First-principles data

compound & symmetry & case & theory & remark & result & experiment \\
\hline
Na3FeF6 & P21/c & Zn substituting for Fe, 1 in 4 & PBEsol & - & calculated HOMO-LUMO energy gap ΔEHL 0.000 eV & - \\
barium hafnium sulfide(10-10) slab & R-3c & film 8.1 angstroms in thickness & HSEsol & - & calculated band-gap energy 2.76 eV & - \\
YZr4N4 & I4/m & - & PBEsol & - & calculated band-gap energy 0.00 eV & - \\
TaIrZn2(100) slab & I-4m2 & film 6.3 angstroms in thickness & vdW-DF-C09 & - & work function φ 4.15 eV & - \\
SnGeBi4Te8 & P2/m & - & r2SCAN+rVV10 & - & me* 0.15 m_e & - \\
TiNbWO8 & Amm2 & Ta atom occupying a Nb lattice site (Ta_Nb), site fraction 1/4 & HSE06 & - & D(E) averaged from about 0.4 eV below to about 0.4 eV above EF 0.004 states/eV per atom; net spin magnetisation per cell 4 μB; maximum local spin moment 0.713 μB & - \\
MgV2Cl6 & C2/m & - & HSE06+D3(BJ) & not the ground state; doubtful: it includes the strain energy of another functional's geometry & E_f -1.95 eV/atom & - \\
orthorhombic Ag3Sn(100) slab & - & film 9.6 angstroms in thickness & WC & - & D(E) averaged from about 0.2 eV below to about 0.2 eV above EF 0.271 states/eV per atom & - \\
La10Ag8ZnCu & I4/mmm & - & r²SCAN & - & volume per atom 27.3 Å^3/atom & - \\
Zr3Au2Zn4(001) slab & C2/m & film 14.0 angstroms in thickness & optB88-vdW & - & D(E) averaged from about 0.2 eV below to about 0.2 eV above EF 0.713 states/eV per atom & - \\
MgYAlGe2(11-20) slab & P3m1 & film 4.2 angstroms in thickness & HISS & - & calculated smallest valence-to-conduction band gap at the same k-point 1.364 eV & - \\
HfTi2Ir2PdZnIn2 & Amm2 & - & PBEsol & - & D(E) averaged from about 0.4 eV below to about 0.4 eV above EF 0.542 states/eV per atom; alloy formation enthalpy from the Amm2 parent compounds Ti3Ir2PdZnIn2 and Hf3Ir2PdZnIn2 11.48 meV atom⁻¹ & - \\
Sr2ZnO3 & Immm & - & GW (G0W0@HSE06) & - & calculated maximum bandgap in the neighbourhood of the Fermi energy 2.775 eV; calculated HOMO-LUMO energy gap ΔEHL 2.775 eV & - \\
half-Heusler GdNiSb & - & Zr atom occupying a Gd lattice site (Zr_Gd), site fraction 1/8 & PBEsol & - & lattice parameter along the a axis 6.277 Å; average distance from the dopant site to its 4 nearest neighbors 2.599 Å; lattice volume change on a per-atom basis -1.532 % & - \\
wolframite-type magnesium molybdate(110) slab & P2/c & film 7.2 angstroms in thickness & HISS & - & E_vac − E_VBM 9.43 eV & - \\
Mg3Pt7 & - & (100) film, roughly 14 Å in thickness, corresponding to a {110} face of the cubic parent & r²SCAN & - & D(E) averaged from about 0.2 eV below to about 0.2 eV above EF 0.607 states/eV per atom & - \\
Lu4Hf3O12(010) slab & P-1 & film 12.1 angstroms in thickness & HSE06 & - & E_vac − E_VBM 7.17 eV & - \\
LaScSe2 & R-3m & (11-20) surface, 11.9 Å film & r²SCAN & - & D(E) averaged from about 0.2 eV below to about 0.2 eV above EF 0.528 states/eV per atom & - \\
Cs4Tl2Rh2BrCl11 & P4mm & far pair & r2SCAN+SOC & - & calculated maximum bandgap in the neighbourhood of the Fermi energy 1.566 eV; calculated HOMO-LUMO energy gap ΔEHL 1.566 eV & - \\
AlB2-type scandium diboride(10-11) slab & - & film 8.5 angstroms in thickness & PBEsol & - & calculated band-gap energy 0.00 eV & bulk ScB2 (P6/mmm): band gap 0 eV (a metal, no gap) \\
caesium hexachloroantimonate & R-3 & neutral Cs vacancy defect (Vac_Cs), relative to the pure elements, supercell of 32 atoms & WC & doubtful: it includes the strain energy of another functional's geometry & defect formation enthalpy ΔHf 5.60 eV & - \\
MnGeCl4 & C2/m & - & rVV10 & doubtful & me* 2.19 m_e & - \\
LaHfAs2 & R-3m & (10-10) surface, 9.2 Å film & PBEsol & - & D(E) averaged from about 0.2 eV below to about 0.2 eV above EF 0.570 states/eV per atom & - \\
TaIrRh & P63/mmc & neutral Rh vacancy, 36-atom cell & N12 & - & D(E) averaged from about 0.4 eV below to about 0.4 eV above EF 0.618 states/eV per atom & - \\